First-principles data

| Crystal | System | Method | Remark | Result |
|---|---|---|---|---|
| bare TiN(100) | reaction Ru(acac)2(CO)2 → Ru(acac)(CO)2* + acac* (Ru(acac)2(CO)2 = bis(acetylacetonato)dicarbonylruthenium), 1.78 nm² cell | RPBE//r²SCAN+rVV10 | r2SCAN+rVV10 missed its lab check on barriers; from a constrained structure, not a true saddle; the adsorbed molecule has a nearly broken bond | activation barrier from the adsorbed state 1.03 eV |
| amorphous HfO2 with 6.7 OH per nm² | reaction O-H* + SiMe2(C2H4CF3)(NMe2) → O-SiMe2(C2H4CF3)* + HNMe2 (SiMe2(C2H4CF3)(NMe2) = (dimethylamino)dimethyl(3,3,3-trifluoropropyl)silane), 1.19 nm² cell | optB88-vdW//r²SCAN+rVV10 | r2SCAN+rVV10 missed its lab check on barriers; a higher saddle may lie on the way; one patch of a glass that a learned potential made | activation barrier from the adsorbed state 0.87 eV; apparent activation energy relative to the separated reactants -0.56 eV |